Computed values

intermetallic Mg₂Zn₂Al, film with its surfaces parallel to the (100) planes, about 13 Å thick (on the ordered crystal's own axes), with Ca for the outermost Mg
functional: r2SCAN meta-GGA
work function: 2.77 eV

tetragonal intermetallic Co₃Pd [I4/mmm, no. 139], (100) surface, 3.6 Å film
functional: TM
work function: 4.71 eV

cubic Sn [Pa-3, no. 205], (110) surface, 6.4 Å film
functional: DFT-LDA
remark: doubtful: the cells may differ in a second way, such as a distortion that only some of them made, so their differences needn't come from the stated change
work function: 4.29 eV
measured: Sn (I41/amd): work function = 4.38 eV (clean surface in vacuum)

hexagonal intermetallic CeAgPb [P6₃mc, no. 186], (10-10) surface, 4.2 Å film
functional: r2SCAN meta-GGA
work function: 4.15 eV

Rh4Cu [I4/m], (110) surface, 12.6 Å film
functional: OFR2
work function: 4.76 eV

tetragonal YPdAs₂ (yttrium palladium arsenide) [P4/nmm, no. 129], (100) surface, 12.0 Å film
functional: TM
work function: 4.07 eV

trigonal BaSbAs [P3m1, no. 156], (11-20) surface, 9.6 Å film
functional: GGA-PBEsol
work function: 3.46 eV

trigonal intermetallic Pd₃AgCu₂ [P-3m1, no. 164], (10-10) surface, 4.7 Å film
functional: HSE06 hybrid DFT
remark: doubtful: the k-mesh, or the interpolation on it, may be too coarse
work function: 4.88 eV

trigonal intermetallic Sr₂CaAg₃ [P-3m1, no. 164], (10-10) surface, 13.9 Å film
functional: SOGGA
work function: 2.71 eV

UCoP2 [P4/nmm], (100) surface, 7.3 Å film
functional: PBEsol+SOC
remark: doubtful
work function: 4.07 eV

tetragonal intermetallic Hf₂MnIr [P4/mmm, no. 123], (110) surface, 6.7 Å film
functional: HSE06 hybrid DFT
work function: 4.08 eV

tetragonal intermetallic MnRu₅Al₄ [P4/mmm, no. 123], (110) surface, 6.3 Å film
functional: GGA-PBEsol
work function: 4.84 eV

tetragonal intermetallic Mg₅Zr₄ [I4/mmm, no. 139], (110) surface, 13.9 Å film
functional: WC
work function: 3.05 eV

Mg4ScSe5 [I4/mmm], (100) surface, 5.8 Å film
functional: GGA-PBEsol
work function: 3.51 eV

Fe7GaAl4 [P-3m1], (10-10) surface, 7.0 Å film
functional: mBEEF
remark: doubtful: the cells may differ in a second way, such as a distortion that only some of them made, so their differences needn't come from the stated change
work function: 4.49 eV

tetragonal intermetallic Hf₂Rh₂In [P4/mbm, no. 127], (100) surface, 7.5 Å film
functional: N12
work function: 3.56 eV

tetragonal intermetallic Mg₆AuZn [I4/mmm, no. 139], (100) surface, 9.1 Å film
functional: GGA-PBEsol
remark: doubtful
work function: 3.90 eV

RhSbSe₄, point defect As_Se (next to 1 Rh and 2 Sb) in a sheet, 1 in 24
functional: r2SCAN meta-GGA
work function: 5.80 eV

trigonal Au₆GeBi₂ [P-3m1, no. 164], (0001) surface, 5.8 Å film
functional: HSE06 hybrid DFT
work function: 4.76 eV

orthorhombic intermetallic AuAg₅Zn₆ [Cmmm, no. 65], (010) surface, 6.6 Å film
functional: vdW-DF2
work function: 4.82 eV

hexagonal intermetallic FeGa₂Al₆ [P-62m, no. 189], (10-10) surface, 6.1 Å film
functional: GGA-PBEsol
work function: 4.40 eV

orthorhombic TaFeSi (tantalum iron silicide) [Pnma, no. 62], (100) surface, 12.2 Å film
functional: r2SCAN+rVV10
remark: doubtful
work function: 4.85 eV

trigonal intermetallic SrYZn₂Ga₂ [P-3m1, no. 164], (11-20) surface, 8.9 Å film
functional: HISS
work function: 3.61 eV

ScGe2 [Cmcm], (100) surface, 3.9 Å film
functional: DFT-LDA
work function: 4.34 eV

hexagonal intermetallic WRh₅ [P-62m, no. 189], (10-10) surface, 4.1 Å film
functional: r2SCAN meta-GGA
work function: 4.28 eV

monoclinic intermetallic Ti₄CoAl₃ [Cm, no. 8], (010) surface, 6.0 Å film
functional: HISS
remark: doubtful: the cells may differ in a second way, such as a distortion that only some of them made, so their differences needn't come from the stated change
work function: 3.84 eV

cubic intermetallic BaPdGa [P2₁3, no. 198], (001) surface, 10.2 Å film
functional: r2SCAN+SOC
work function: 2.78 eV

hexagonal ZrCoC (zirconium cobalt carbide) [P-62m, no. 189], (10-10) surface, 5.1 Å film
functional: HSE12s
remark: doubtful
work function: 3.05 eV

orthorhombic intermetallic YNiAl₂ [Cmmm, no. 65], (100) surface, 10.4 Å film
functional: TASK
work function: 4.05 eV

monoclinic RhAgTe₄ (rhodium silver telluride) [P2/m, no. 10], (100) surface, 20.5 Å film
functional: r2SCAN+SOC
work function: 5.10 eV

tetragonal intermetallic SrLa₂ [I4/mmm, no. 139], (110) surface, 5.3 Å film
functional: GGA-PBEsol
work function: 2.83 eV

Cr3Rh4 [I4/mmm], (100) surface, 6.6 Å film
functional: r2SCAN meta-GGA
remark: doubtful: the cells may be in different spin or electronic states, so their differences needn't come from the stated change
work function: 4.18 eV